LAK + Landauer transport gives the bcc Mo(110) / 4 atomic planes of bcc Ta(110) / CsCl-type NiAl(110) junction (listed from the bottom up, matched at 6:6:4 surface cells, strained by up to 2.4%, each crystal's close-packed rows turned from the last one's by 0° then 16°) (remark: the same calculation in r2SCAN missed its lab check on sharp joins of pure metals; an idealized interface; a layer is distorted or partly rebuilt) a resistance-area product of 2.60 fΩ m², a mean electron reflection probability for incidence from the lower Mo of 73.7 %, a mean electron reflection probability for incidence from the upper NiAl of 73.2 % and an areal Landauer conductance of 0.2829 ×10¹⁵ S/m².

r2SCAN + Landauer transport gives the fcc Cu(111)/Cu(111) interface with 12 × 10¹⁴ H atoms/cm² between the two sides (listed from the bottom up, close-packed rows parallel, the two leads aligned) (remark: this method missed its lab check on sharp joins of pure metals; an idealized interface) a resistance-area product of 0.268 fΩ m², a mean electron reflectivity of 23.0 % and an areal Landauer conductance of 0.8588 ×10¹⁵ S/m².